DFT results

Crystal  System  Functional  Remark  Result
W(110) (clean surface)  benzoic acid adsorbed, 1.13 nm² surface unit cell  r2SCAN+rVV10  -  energy of molecular adsorption, with negative values meaning bound -4.40 eV
(55-1)/(117)[1-10] asymmetric tilt CSL boundary (Σ = 3) in B1-phase TiC  -  DFT-r2SCAN  not checked against measurements  reversible work of separation into plain, relaxed crystal faces 4.94 J/m^2; work of separation of the perfect crystal along the grain boundary planes 7.02 J/m^2